compound	space group	method	remark	mixing energy relative to In2SbSe and In2BiSe in the P4/mmm structure [meV atom⁻¹]
BiIn6Sb2Se3	C2/m, No. 12	DFT (r2SCAN)	doubtful: the cell and its end members may not have kept one structure	0.201
Bi2In6SbSe3	C2/m, No. 12	PET-MAD-S 1.6 (machine-learned potential)	doubtful: the cell and its end members may not have kept one structure	-0.401